* single gas-phase pair of neutral N and Xe atoms, spin treatment: unrestricted, state: lowest found: scalar-relativistic r2SCAN Nα − Nβ at R = 1.1 Å 1, Nα − Nβ at R = 1.2 Å 1, Nα − Nβ at R = 1.3 Å 1, Nα − Nβ at R = 1.4 Å 1, Nα − Nβ at R = 1.5 Å 1, Nα − Nβ at R = 1.6 Å 1
* elementary step CH3CH2CH2* → CH3CH2CH* + H* on the Si-terminated (210) surface of TiSi (cell with b < c < a): optB88-vdW//rev-vdW-DF2 (remark: not checked against measurements) ΔE of reaction with adsorbates at infinite separation -0.23 eV
* ZrO2(-111) (monoclinic phase, bare surface), etch step *Zr + *OH + HF(g) → *Zr-F + H2O(g) (HF turning OH into H2O; once the site has reacted with 1 HF), 1.33 nm² surface cell: HSE06-D3(BJ)//r2SCAN+rVV10 (remark: not checked against measurements; no saddle was found; the barrier from the intact adsorbed state is unknown) effective activation energy Ea,eff (largest uphill climb from any state to a later one, desorption included) 0.86 eV
* Zr5Sn3C (space group P6_3/mcm), DFT-r2SCAN optimised crystal structure: DFT-PBEsol ρλ along the a axis at constant λ 32.1 ×10⁻¹⁶ Ω m², ρ₀λ product along c (constant mean free path approximation) 11.8 ×10⁻¹⁶ Ω m², ρ0λ from the directionally averaged conductivity in the constant-mean-free-path approximation 20.4 ×10⁻¹⁶ Ω m²
* amorphous Al2O3 with 7.2×10¹⁴ OH/cm², reaction O-H* + PH3 → O-PH2* + H2, 10 Pa gas pressure, 1.11 nm² cell: transition-state theory on r2SCAN+rVV10 (remark: this method missed its lab check on sticking probabilities; one patch of a glass that a learned potential made; other bonds change too; the slab has a lower form) decadic logarithm of the reverse reaction rate constant, k in s⁻¹, at 250 °C -9.4, base-10 logarithm of the reactive sticking coefficient, 250 °C -21.9
* F-covered Cu(110) at a coverage of 16.7 F atoms/nm², starting from the clean surface, 0.72 nm² surface cell: r2SCAN+rVV10 (remark: a rebuilt layer, which a real surface needn't reach; from a provisional projection) average F-Cu ICOHP for added F bonded to 3 Cu (at least one of them more than 0.6 Å above the F) -1.25 eV, average F-Cu bond order (ICOBI) for added F bonded to 3 Cu (at least one of them more than 0.6 Å above the F) 0.13
* bare W(110), SiH2I2 adsorbed, 1.13 nm² cell: transition-state theory on rev-vdW-DF2//r2SCAN+rVV10 (remark: this method missed its lab check on desorption; a lower, reacted state exists) Arrhenius E_des for intact molecular desorption at 250 °C 3.29 eV, log10 of the first-order rate constant for molecular desorption in s⁻¹ at 150 °C -21.7, log10 of the first-order rate constant for molecular desorption in s⁻¹ at 250 °C -14.1, log10 of the first-order rate constant for molecular desorption in s⁻¹ at 350 °C -9.1, log10 of the first-order rate constant for molecular desorption in s⁻¹ at 450 °C -5.4
* TiN (space group Fm-3m), point defect Cu_Ti: RPBE on r2SCAN geometries (remark: not checked against measurements) Cu impurity formation energy, referenced to bulk Cu and bulk Ti 4.42 eV